Calculated properties

SiMe3(NMe2) adsorbed on GaN(10-10), with one OH on each top Ga and one H on each top N, coverage 1.01 per nm², intact by r²SCAN+rVV10 => shortest hydrogen bond (O-H···N, from the surface's H to the acceptor) 1.83 Å, largest change in Si-N bond length on adsorption 0.024 Å, largest change in C-N bond length on adsorption 0.015 Å, largest change in Si-C bond length on adsorption -0.012 Å
CdTe (F-43m) at a substitutional As doping level of 9.0×10²⁰ cm⁻³ (Te-site dopant fraction x = 6.25%), periodic array of neutral dopants, at the undoped r2SCAN+rVV10 lattice, no spin-orbit coupling by DFT (r2SCAN) (remark: the same calculation in HSE06 missed its lab check) => rise of the absorption edge (undoped host with as many holes in rigid bands) 0.386 eV, optical effective mass (undoped host with as many holes in rigid bands) 0.637 m_e, unscreened plasma energy (undoped host with as many holes in rigid bands) 1.40 eV
R-type 2L-WS₂ in a sliding-induced stacking transition from AbA BcB to AbA CaC, under a vertical pressure of 0.5 GPa, sites lettered from the bottom, anions in capitals by optB86b-vdW (remark: not checked against measurements) => peak interlayer shear stress 557 MPa
surface reaction Si₂H₆(a) → 2 SiH₃(a) on Si-terminated NbSi₂ (10-12) precovered with 6.5 Br per square nanometre, 1.53 nm² cell by r²SCAN+rVV10//rev-vdW-DF2 (remark: the same calculation in rev-vdW-DF2 missed its lab check on clean surfaces' barriers; the surface itself rearranges; the layer rearranges into a higher form than its reference, and a lower one may exist; only an estimate, as no saddle converged) => reverse activation barrier from the separately adsorbed products 1.98 eV, energy of the transition state relative to the gas-phase reactant 1.46 eV
the aqueous cleavage of the Si-Si bond of SiH(OH)2-SiH3 (a cluster model of silicon) by HF2⁻ with NH4⁺, 3 further explicit waters, etchant at 1 mol/L, its parts already together, associative path by DLPNO-CCSD(T)/CBS//B3LYP-D4 plus ωB97M-V/SMD solvation (remark: this method missed its lab check) => Gibbs energy barrier at 25 °C (largest rise from the reactants or any minimum reached first) 66.7 kJ/mol, log10 of the Eyring rate per bond in s⁻¹ (25 °C, 1 mol/L of preassociated etchant) 1.1
Ru on Si sites of the (131) twin boundary in the C54 polymorph of TiSi₂, 2.74 solute atoms per nm², with a the shortest axis and c the longest by r²SCAN + Landauer transport (remark: this method missed its lab check on pure metals' clean boundaries; the solute changed the boundary's structure; may not be converged) => specific resistance added to the clean boundary's 0.080 fΩ m², specific resistance 2.03 fΩ m², mean electron reflection probability 55.8 %, Landauer conductance per area 0.2757 ×10¹⁵ S/m²
amorphous In-Zn oxide (In:Zn = 1:5), nearest metal to an H on metal at an O vacancy holding two H (charge +2) by r²SCAN ΔSCF (remark: not checked against measurements; a learned potential made the glass; without the cell's charged background, about 0.2 eV higher per unit of positive charge; some sites include a lasting rearrangement of the glass) => core-level Zn 2p binding-energy shift (relative to its element's mean in the defect-free film, mean over 5 sites where that is Zn) 0.25 eV, core-level Zn 2p binding-energy shift (relative to its element's mean in the defect-free film, lowest of 5 sites where that is Zn) 0.12 eV, core-level Zn 2p binding-energy shift (relative to its element's mean in the defect-free film, highest of 5 sites where that is Zn) 0.36 eV
an O vacancy near the interface of amorphous La2O3 on amorphous SiO2, 0.3 Å into the amorphous SiO2 from interface 1, total charge 0, reaction: the O vacancy + H2 → 2 H on its cations by HISS (remark: one path at one site in one model; may include a change elsewhere in the stack; not checked against measurements) => forward barrier 0.07 eV, reverse barrier 1.20 eV, reaction energy (final less initial state) -1.13 eV
single Ru adatom on monolayer MoSe₂ by DFT (PBEsol) (remark: the same calculation in r2SCAN+rVV10 missed its lab check on metal adatoms) => adsorption energy from the free atom (negative if bound) -3.344 eV
CH₃OH(ads) → CH₃O(ads) + H(ads) on Mo(321) at a Br precoverage of 6.3 nm⁻², 1.11 nm² cell by harmonic transition-state theory on optB88-vdW//rev-vdW-DF2 (remark: the same calculation in rev-vdW-DF2 missed its lab check on clean surfaces' barriers; any barrier to entering the layer is left out) => log10 of the reaction probability per collision from the gas (300 °C, if the layer doesn't block it) -0.1
clean InP(110) surface, intact adsorbed pyridine, coverage 0.68 per nm² by r²SCAN on r²SCAN+rVV10 geometries => shift of the vacuum level by the adsorbate (relative to the adsorbate-free surface) -0.92 eV
monoclinic ZrO2 (P21/c), Ca on Zr's site next to a vacancy of O, charge -2, on the O site with 3 Zr at 2.05 to 2.16 Å, atom: O with 2 Zr at 1.96 to 2.07 Å and 1 Ca at 2.20 Å, 2.2 Å from the defect by HSE06 ΔSCF on r²SCAN geometries (remark: such values missed their lab check) => core-level O 1s binding-energy shift (relative to the same site in the perfect crystal) -0.82 eV, core-level O 1s binding-energy shift (relative to the mean over O's sites in the perfect crystal) -1.07 eV